Li5Pt (P4/mmm) | DFT-HSE06 | density of electronic states g(E) within roughly 0.2 eV on either side of the Fermi level: 0.283 states/eV per atom
SrCaTi2SnO8 (Cm) | DFT-HSE06 | calculated smallest valence-to-conduction band gap at the same k-point: 4.826 eV
monoclinic Cd2ZnMgSTe3 (Pm) | GW (G0W0 from r2SCAN) | calculated band gap: 1.6 eV
cubic AuZrMgLi (F-43m) | GW (G0W0 from PBEsol) | calculated smallest valence-to-conduction band gap at the same k-point: 0.662 eV
trigonal CdMg2O3 (P-3m1) | DFT-HSE06 | calculated band gap: 3.6 eV
tetragonal CuNi2Y3 (P4/mmm) | DFT-PBEsol (remark: without LO-TO splitting) | highest Γ-point phonon frequency: 178 cm-1
monoclinic Ga4TeSe2S (Cm) | r2SCAN+D3(BJ) | directionally averaged hole effective mass (harmonic mean): 0.390 m_e | Γ-point frequency of the computational cell's topmost phonon branch: 316.4 cm-1
orthorhombic Cd2Zn2RhSc (Imm2) | DFT-r2SCAN (remark: doubtful: the gap is so narrow that the bands may be inverted) | directionally averaged hole effective mass (harmonic mean): 0.146 m_e
tetragonal Al6MoNb (P4/mmm) | PBEsol+DMFT | maximum long-time d-shell magnetic moment in the paramagnetic phase: 0.465 μB | max. d-shell μ_inst: 1.755 μB | mass enhancement m*/m: 1.367
tetragonal Al6PAs5 (P-4m2) | PET-OMat-S (machine-learned potential) | modulus of rigidity (Hill average): 40.84 GPa | VRH Young's modulus: 102.5 GPa | elastic tensor component C11: 132.3 GPa | elastic tensor component C12: 26.33 GPa | elastic tensor component C13: 50.97 GPa | elastic tensor component C33: 106.6 GPa
rhombohedral AlBN2 (R3m) | DFT-HSE06 | calculated band gap: 4.4 eV
cubic ZnNaRb2F6 (Fm-3m) | DFT-HSE06 | formation energy: -2.4 eV per atom
hcp cadmium, uniaxial strain ε = -1.5% along [11-20] | DFT-r2SCAN (remark: doubtful: the k-mesh, or the interpolation on it, may be too coarse) | total energy per atom referenced to zero strain: 0.152 meV per atom | uniaxial tensile stress (negative in compression): -0.530 GPa
monoclinic strontium metavanadate (SrV2O6) (C2/m) | DFT-PBEsol | wavenumber of the lowest-lying optical phonon at the Brillouin zone centre (negative if imaginary): 92.16 cm-1 | mean high-frequency relative permittivity: 5.072 | directionally averaged long-wavelength refractive index: 2.252
trigonal ZrBaN2O8 (P-3m1) | PBEsol0 (remark: without LO-TO splitting) | highest Γ-point phonon frequency: 1170 cm-1
TiSeTe (P-3m1) | r2SCAN+D3(BJ) | volume: 24 Å^3/atom